First-principles data

Crystal	Space group	Case	Method	Magnetic moment [μB per atom]
Co$_3$Cu$_2$	#12	(001) surface plane, 11.8 Å thick layer	GGA-PBE	0.99